Simulation summary

Formula & Symmetry & Case & Method & Remark & Result \\
\hline
Ge$_{4}$Si$_{3}$C & Pm, no. 6 & (100) in-plane biaxial strain of -3.6% & LDA & - & density of states within about 0.2 eV of the Fermi energy 0.162 states/eV per atom \\
ZnCuSr$_{2}$ & R3m, no. 160 & - & PBEsol & without LO-TO splitting & top zone-centre optical mode 179 1/cm \\
ScGeTe$_{3}$ & P$\bar{3}$1m, no. 162 & - & rVV10 & - & theoretical bandgap 0.3 eV \\
Ba$_{2}$SH$_{2}$ & P$\bar{3}$m1, no. 164 & under 8 GPa & HSE06 & - & theoretical bandgap 3.0 eV \\